Ga2Al3 (Immm), (010) surface, 10.3 Å film by PBEsol → DOS within ~0.2 eV of EF 0.452 states/eV per atom
CoNiGe2Si2 (R3m) by RPBE → DOS within ~0.4 eV of EF 0.300 states/eV per atom
trigonal MoN2Ti (P-3m1) by PBE (remark: doubtful) → DOS within ~0.2 eV of EF 0.270 states/eV per atom, mean carrier speed at the Fermi energy 3.470 10⁵ m/s
rhombohedral ordered Sr0.5Ca0.5Cl2 (R-3m) by MACE-MPA-0 (machine-learned potential) → formation enthalpy -2.54 eV per atom